{"formula": "τ-MnAl", "case": "scandium substituting for aluminum (ScAl), 1 of 16 replaced", "xc": "r2SCAN", "substitution energy E_sub [eV]": 0.97}
{"formula": "LaAgCdP2", "sg": "No. 156", "case": "nickel substituting for silver (NiAg), 1 of 9 replaced", "xc": "PBEsol", "substitution energy E_sub [eV]": 0.21}
{"formula": "HgI2Cl", "sg": "P1", "case": "Te substituting for I (site 3 of 4), 1 in 16", "xc": "PET-OMat-S+D3(BJ) (machine-learned potential)", "substitution energy E_sub [eV]": 1.35}
{"formula": "Sc4GeS2", "sg": "P21/m", "case": "Pb substituting for Ge, 1 in 4", "xc": "PBEsol", "substitution energy E_sub [eV]": 0.93}
{"formula": "Co6BGe2", "sg": "No. 189", "case": "gallium substituting for germanium (GaGe), 1 of 6 replaced", "xc": "r2SCAN", "substitution energy E_sub [eV]": -0.20}
{"formula": "TiCoGe", "sg": "No. 157", "case": "magnesium substituting for cobalt (MgCo), 1 of 9 replaced", "xc": "r2SCAN", "remark": "doubtful: the cells may be in different spin or electronic states, so their differences needn't come from the stated change", "substitution energy E_sub [eV]": 0.52}
{"formula": "Ti5O9", "sg": "P-1", "case": "Mn substituting for Ti (site 1 of 6), 1 in 10", "xc": "r2SCAN", "substitution energy E_sub [eV]": 2.25}
{"formula": "TiNbAl2", "sg": "No. 119", "case": "gallium substituting for aluminum (GaAl) (site 1 of 2), 1 of 18 replaced", "xc": "PBEsol", "substitution energy E_sub [eV]": -0.14}
{"formula": "SrMg2Rh", "sg": "No. 63", "case": "lithium substituting for magnesium (LiMg), 1 of 16 replaced", "xc": "HSE06", "substitution energy E_sub [eV]": 0.40}
{"formula": "HfRuPdGa", "sg": "No. 119", "case": "zirconium substituting for hafnium (ZrHf), 1 of 8 replaced", "xc": "r²SCAN+D3(BJ)", "substitution energy E_sub [eV]": 0.07}
{"formula": "InGa7P5As3", "sg": "No. 6", "case": "carbon substituting for phosphorus (CP) (site 1 of 5), 1 of 10 replaced", "xc": "LDA", "remark": "doubtful: it includes the strain energy of another functional's geometry", "substitution energy E_sub [eV]": 2.91}
{"formula": "TiNbV4", "sg": "F-43m", "case": "W substituting for Nb, 1 in 4", "xc": "r²SCAN+SOC", "substitution energy E_sub [eV]": -0.23}
{"formula": "Ru2PtAl3", "sg": "Cmmm", "case": "Zn substituting for Al (14-fold site), 1 in 12", "xc": "MACE-MPA-0 (machine-learned potential)", "substitution energy E_sub [eV]": 1.48}
{"formula": "Ca2MgCu4Ga3", "sg": "No. 21", "case": "gold substituting for copper (AuCu) (site 2 of 3), 1 of 12 replaced", "xc": "PET-MAD-S 1.6 (machine-learned potential)", "substitution energy E_sub [eV]": -0.62}
{"formula": "Sc4Co3Zn", "sg": "No. 123", "case": "copper substituting for zinc (CuZn), 1 of 4 replaced", "xc": "r2SCAN", "substitution energy E_sub [eV]": 0.31}
{"formula": "paraguanajuatite (Bi2Se3)", "case": "gadolinium substituting for bismuth (GdBi), 1 of 14 replaced", "xc": "HSE06+D3(BJ)", "substitution energy E_sub [eV]": -4.06}
{"formula": "Mg4Pt2InAl", "sg": "P-6m2", "case": "Zn substituting for In, 1 in 4", "xc": "r2SCAN", "substitution energy E_sub [eV]": -0.01}
{"formula": "InAl2As3", "sg": "No. 9", "case": "gallium substituting for indium (GaIn), 1 of 8 replaced", "xc": "LDA", "remark": "doubtful: it includes the strain energy of another functional's geometry", "substitution energy E_sub [eV]": -0.13}
{"formula": "InAl3PAs3", "sg": "No. 156", "case": "selenium substituting for phosphorus (SeP) (next to 3 Al and 1 In), 1 of 6 replaced", "xc": "r2SCAN", "substitution energy E_sub [eV]": 0.78}
{"formula": "2H-BaNiO3", "sg": "No. 194", "case": "cadmium substituting for nickel (CdNi), 1 of 6 replaced", "xc": "PBEsol", "substitution energy E_sub [eV]": 3.02}
{"formula": "Ta2WAlC2", "sg": "No. 156", "case": "zirconium substituting for tantalum (ZrTa) (site 3 of 4), 1 of 16 replaced", "xc": "HSE06", "remark": "doubtful: it includes the strain energy of another functional's geometry", "substitution energy E_sub [eV]": -0.77}
{"formula": "MgPtAgGa", "sg": "No. 216", "case": "indium substituting for magnesium (InMg), 1 of 8 replaced", "xc": "PBEsol", "remark": "doubtful", "substitution energy E_sub [eV]": 0.97}
{"formula": "Y3Pt2Au3", "sg": "No. 157", "case": "gadolinium substituting for yttrium (GdY), 1 of 9 replaced", "xc": "PBEsol", "substitution energy E_sub [eV]": 0.08}
{"formula": "MoPd6Al", "sg": "No. 123", "case": "lead substituting for aluminum (PbAl), 1 of 4 replaced", "xc": "r2SCAN", "remark": "doubtful: it includes the strain energy of another functional's geometry", "substitution energy E_sub [eV]": 1.70}